{"formula": "1T-HfSe₂ (monolayer, free-standing), defect: Al adatom", "xc": "HSE06", "remark": "a charge is only barely stable", "most stable charge with Fermi level in mid gap [e]": 1, "highest stable charge [e]": 2, "lowest stable charge [e]": 0.00}
{"formula": "α-Al2O3", "sg": "R-3c", "case": "interstitial Ir, net spin 1 μB at charge +2 and 0 μB at charge +1", "xc": "HSE06", "remark": "such values missed their lab check", "relaxation energy (charge +2, from the geometry of charge +1) [eV]": 1.92, "Huang Rhys factor (charge +2, from the geometry of charge +1)": 64, "effective phonon energy (charge +2, along the +2/+1 configuration coordinate) [meV]": 26, "relaxation energy (charge +1, from the geometry of charge +2) [eV]": 1.93, "Huang Rhys factor (charge +1, from the geometry of charge +2)": 57, "effective phonon energy (charge +1, along the +2/+1 configuration coordinate) [meV]": 29}
{"formula": "Au", "sg": "Fm-3m", "case": "midpoint of the slip by 1/6[11-2] on (111), in a short supercell", "xc": "r2SCAN", "remark": "not checked against measurements", "generalized stacking fault energy [mJ/m²]": 72.0}
{"formula": "RhH(CO)₃(a) → Rh(CO)₃(a) + H(a) on the Rh(111) facet", "xc": "optB88-vdW//rev-vdW-DF2", "remark": "the same calculation in rev-vdW-DF2 missed its lab check", "activation barrier from the adsorbed reactant [eV]": 0.25}
{"formula": "gaseous ZnMeF", "case": "name: fluoro(methyl)zinc", "xc": "ωB97M-V without VV10//ωB97X-D3(BJ)", "dipole moment [D]": 2.82}
{"formula": "3C-SiC", "sg": "F-43m", "case": "interstitial F, charge +1, no free-carrier scattering, 1e20 defects/cm³", "xc": "PBEsol (partly with r²SCAN force constants) + T-matrix and Boltzmann transport", "remark": "the same calculation in r2SCAN missed its lab check on dopants that give free carriers; the defect's scattering is probably a little low; may not be converged in the phonon mesh; from a small supercell, whose images affect the defect strongly; rough, as an atom is too loosely held to be harmonic", "lattice thermal conductivity at 300 K (with only the defect's force-constant change, as if it had no mass) [W/(m K)]": 312}
{"formula": "C vacancy near the interface of SiO2 on 4H-SiC(11-20)", "case": "in 4H-SiC, 3.8 Å from interface 2, site coordinated by 4 Si", "xc": "HISS", "remark": "one site in one model; includes a wider rearrangement of the stack; the same calculation in HSE06 missed its lab check", "transition level above valence band of 4H-SiC (+2/0) [eV]": 1.45}
{"formula": "splitting of SiH₃CH₃* into CH₃* and SiH₃* on the silicon-terminated (021) face of ZrSi₂ (c the shortest axis, b the longest)", "xc": "r²SCAN+rVV10//rev-vdW-DF2", "remark": "not checked against measurements", "reaction energy (each species adsorbed separately) [eV]": -1.48}
{"formula": "magnesium-doped wurtzite ZnO (58.3% of cation sites)", "case": "unstressed, one Mg₂₈Zn₂₀O₄₈ SQS, uniform polarity inversion across the flat-layer hexagonal state", "xc": "r2SCAN", "remark": "the same calculation in r2SCAN+rVV10 missed its lab check; real films switch at far lower fields", "intrinsic coercive field from the path's steepest slope (forward) [MV/cm]": 9.0, "intrinsic coercive field from the path's steepest slope (backward) [MV/cm]": 9.1}
{"formula": "clean Mo(110) surface", "case": "reaction MoO2Cl2 → MoO2Cl* + Cl* at a full inhibitor layer of benzotriazole (bound by benzotriazole → C6H5N3*; 2.0 per nm²), less one molecule per cell,, 1.54 nm² supercell, gas pressure 10 Pa", "xc": "transition-state theory on r²SCAN+rVV10", "remark": "not checked against measurements; an upper limit; with estimated vibrations", "log10 of the reaction probability per collision (400 °C)": 0.0}
{"formula": "am-InGaZnO₄", "case": "O atom (bonded to 2 In, 1 Ga and 1 Zn; 2.71 Å from the defect) at an O vacancy holding one H (charge -1; as H on metal; the missing O was bonded to 1 In, 1 Ga and 1 Zn; nearest metals Zn at 2.0 Å, In at 2.1 Å, Ga at 2.2 Å, Ga at 2.6 Å and Ga at 2.9 Å)", "xc": "LAK on r²SCAN geometries", "remark": "such values missed their lab check; a learned potential made the glass; it may ionize in a larger cell; metals trap two of the electrons, and in HSE06 such forms are almost never as stable as charge +1", "quadrupole coupling C_Q of ¹⁷O [MHz]": -1.61}
{"formula": "solid Al(C11H22N3Si2)(Me)2 (C11H22N3Si2 has SMILES C[Si](C)(C)[N-]c1cccc(N[Si](C)(C)C)n1)", "case": "molecular crystal, space group P21/c, Z = 4 in the primitive cell", "xc": "rev-vdW-DF2", "density [g/cm³]": 1.085, "lattice constant along the unique axis [Å]": 13.484}
{"formula": "outward B diffusion at Al₃Ta(110) (Al-terminated)", "case": "1.4 B/nm², most stable site at 2.15–5 Å depth → most stable site at depth ≤ 2.15 Å", "xc": "RPBE + harmonic transition-state theory on rescaled rev-vdW-DF2 geometries and vibrations", "remark": "not checked against measurements", "log10 of the rate constant in s⁻¹ (200 °C)": -9.9, "log10 of the rate constant in s⁻¹ (300 °C)": -5.9, "log10 of the rate constant in s⁻¹ (400 °C)": -3.0}
{"formula": "Ga₈CoY₂", "sg": "P4/mmm, tetragonal", "case": "relaxed using the r2SCAN functional", "xc": "HSE06 + Boltzmann transport with a constant relaxation time", "remark": "the same calculation in r2SCAN missed its lab check on Hall coefficients for a constant mean free path; so anisotropic that a polycrystal's value can lie far from the mean", "ordinary weak-field Hall coefficient at 295 K (negative if electron-like) (field along a) [×10⁻¹⁰ m³/C]": -2.05, "ordinary weak-field Hall coefficient at 295 K (negative if electron-like) (field along c) [×10⁻¹⁰ m³/C]": -3.43, "ordinary weak-field Hall coefficient at 295 K (negative if electron-like) (averaged over directions) [×10⁻¹⁰ m³/C]": -2.51}
{"formula": "clean Ru(0001) surface", "case": "Cl atom (in Cl3Mo; bonded to Mo, and to Ru of the surface; Cl-Mo 2.36 Å, Cl-surface Ru 2.57 Å) of the adsorbed product of the step MoCl4* → MoCl3* + Cl* (earlier: MoCl5 dissociates at its bond to Cl), surface coverage 0.99 nm⁻²", "xc": "RPBE ΔSCF on r²SCAN+rVV10 geometries", "remark": "its lab check passed, but had no case like this; the product may have lower forms", "core-level Cl 2p3/2 binding energy (from the Fermi level, calibrated to one measured line) [eV]": 198.79}
{"formula": "gas-phase DEA channel NbCl₄(NCO) + e⁻ → NbCl₄⁻ + NCO", "xc": "PBE0-D3(BJ)//ωB97X-D3(BJ)", "remark": "not checked against measurements", "thermochemical threshold energy at 0 K [eV]": 0.63}
{"formula": "acid hydrolysis of the Hf–N bond by aqueous H₃O⁺ in the Hf(OH)₃-NHHf(OH)₃ cluster model of an oxidized hafnium nitride surface", "case": "3 additional explicit water molecules, 1 M etchant, hydrolysis", "xc": "B3LYP-D4/C-PCM", "remark": "this method missed its lab check; rough, as its top isn't a saddle; the metal has fewer neighbors than in many solids, so may react far more easily than its film; the metal may hold too few waters; ωB97M-V's barriers on metals are below measured ones; forms with a further bridge, which can be much lower, were left out", "Gibbs energy rise at 25 °C (between the two points that set ωB97M-V's barrier) [kJ/mol]": 42.4}
{"formula": "CoSi2", "case": "open step along [11-2] on the (111) surface, fluorite structure, unreconstructed, terrace ending in a whole Si-Co-Si layer, one layer high, from the vicinal (153) surface with terraces 5.6 Å wide, second lowest-energy edge termination in PBEsol at midway chemical potentials, whose least coordinated atom is Si with 5 neighbours, stoichiometric, for the Co atom with 5 neighbours within 2.76 Å", "xc": "PBEsol", "outward displacement from the bulk site (normal to the vicinal surface) [Å]": -0.03, "mean change in its bond lengths from the bulk [%]": -1.2, "centre of its occupied d states (relative to the Fermi level) [eV]": -1.76}
{"formula": "oxygen vacancy in amorphous indium–gallium–zinc oxide (In:Ga:Zn atomic ratio 2:1:3)", "case": "162-atom supercell, sample 4", "xc": "HISS + transition-state theory with r²SCAN prefactors", "remark": "a learned potential made the glass; not checked against measurements; corrected for the glass's own relaxation", "log10 of the defect's diffusivity in cm²/s (charge +2, at 100 °C)": -26.5, "log10 of the defect's diffusivity in cm²/s (charge +2, at 200 °C)": -21.2, "log10 of the defect's diffusivity in cm²/s (charge +2, at 300 °C)": -17.8, "log10 of the defect's diffusivity in cm²/s (charge +2, at 400 °C)": -15.3}
{"formula": "wurtzite AlN with Be on 8.33% of the cation sites and Ge on 8.33% of the cation sites", "case": "stress-free, one quasi-random Al40Be4Ge4N48 cell", "xc": "r²SCAN+rVV10", "remark": "this method missed its lab check", "electromechanical coupling kt² [%]": 5.7}
{"formula": "amorphous oxide of In and Ga in the atomic ratio 1:2", "case": "In atom (with a share of the trapped electrons; neighbours O at 2.20, 2.20, 2.22 and 2.40 Å; nearest metal Ga at 2.91 Å; 1.76 Å from the defect) at an O vacancy (charge 0; the missing O was bonded to 1 In and 3 Ga; nearest metals In at 1.8 Å, Ga at 1.9 Å, Ga at 2.3 Å, Ga at 2.3 Å and Ga at 3.2 Å)", "xc": "HSE06 on r²SCAN geometries", "remark": "such values missed their lab check, which had only other elements; a learned potential made the glass", "quadrupole coupling C_Q of ¹¹⁵In [MHz]": 377, "field-gradient asymmetry η": 0.81}
{"formula": "N in place of one Si atom in the top plane of the Si-terminated C54-TiSi2(111) surface", "case": "axes a < b < c, N relaxes off the site", "xc": "rev-vdW-DF2", "remark": "this method missed its lab check on pure metals; the clean surface is partly reconstructed", "substitution energy (N taken from gaseous NH3 minus 3/2 H2, Si returned to solid Si) [eV]": 0.36}
{"formula": "amorphous SiO2 with 4.1 OH per nm²", "case": "methylsilane adsorbed, 1.45 nm² cell", "xc": "r²SCAN+rVV10", "remark": "not checked against measurements; one patch of a glass that a learned potential made; the slab has a lower form", "molecular adsorption energy (negative if bound) [eV]": -0.48}
{"formula": "MnP-type nickel monosilicide", "case": "Ni-site vanadium", "xc": "r2SCAN", "remark": "not checked against measurements", "lowest principal value of the elastic dipole (positive if it expands the crystal) [eV]": 3.6, "middle principal value of the elastic dipole (positive if it expands the crystal) [eV]": 6.2, "highest principal value of the elastic dipole (positive if it expands the crystal) [eV]": 8.7}